Computed values

reaction Ru(hfac)* + H* → Ru* + Hhfac* on Ru(0001), Hhfac: hexafluoroacetylacetone (enol), hfac: hexafluoroacetylacetonate; optB88-vdW//rev-vdW-DF2 (remark: the same calculation in rev-vdW-DF2 missed its lab check; the saddle is only one stage's, and another may be higher; the barrier may be far too high, as the path may not begin at the reactant's lowest pose; DFT didn't follow the whole path); activation barrier from the separately adsorbed reactants: 1.80 eV
surface reaction Al(CH3)3* + Ti(CH3)Cl3* → Al(CH3)3Cl* + Ti(CH3)Cl2* on the Al-terminated γ-TiAl(110) surface; rev-vdW-DF2 (remark: this method missed its lab check; close to its periodic image, so may depend on the cell's size; only an estimate, as no saddle converged; further bonds break past the saddle); activation barrier from the separately adsorbed reactants: 1.26 eV
surface reaction MoO2Cl2(ads) + Al(ads) → MoO2Cl(ads) + AlCl(ads) on Mo(111); optB88-vdW//rev-vdW-DF2 (remark: the same calculation in rev-vdW-DF2 missed its lab check); activation barrier from the separately adsorbed reactants: 0.52 eV
Al(CH3)2Cl + CuI → Al(CH3)2ClI + Cu reaction with all species adsorbed on Al-terminated θ-CuAl2(001); RPBE//rev-vdW-DF2 (remark: only an estimate, as no saddle converged); activation barrier from the separately adsorbed reactants: 0.82 eV